Computed values

Ge vacancy near the SiO2/Si0.75Ge0.25(110) interface (Si0.75Ge0.25 strained to Si), in the Si0.75Ge0.25, 6.8 Å away from interface 1, site bonded to 1 germanium and 3 silicon atoms / TASK (remark: one site in one model; a nearby site is lower; a lower state of another sort isn't counted; the same calculation in HSE06 missed its lab check) / 0/-1 CTL relative to the Si0.75Ge0.25 VBM 0.32 eV / -1/-2 CTL relative to the Si0.75Ge0.25 VBM 0.34 eV
B on Si's site with added H near the interface of pseudomorphic Si0.75Ge0.25 on Si(001), located in Si, interface 1 at a distance of 3.4 Å / r2SCAN (remark: one site in one model; a metastable level in HSE06; the passivant doesn't stay bonded at the defect; the same calculation in HSE06 missed its lab check) / -1/-2 CTL relative to the Si0.75Ge0.25 VBM 0.27 eV